Compound  System  Functional  Remark  Quadrupole coupling C_Q of ⁷¹Ga [MHz]  Field-gradient asymmetry η
low-density a-InGaZnO4 (ρ = 4.75 g/cm³)  Ga atom (with a share of the trapped electrons; neighbours O at 1.84, 1.88 and 1.88 Å; nearest metal In at 2.64 Å; 4.38 Å from the defect) at an O vacancy holding one H (charge -1; as H on metal; the missing O was bonded to 1 In, 1 Ga and 2 Zn; nearest metals Zn at 1.7 Å, Ga at 2.0 Å, Zn at 2.3 Å, In at 2.5 Å and Zn at 3.2 Å)  HSE06 on r2SCAN geometries  such values missed their lab check; a learned potential made the glass; it may ionize in a larger cell; metals trap two of the electrons, and in HSE06 such forms are almost never as stable as charge +1  10.1  0.68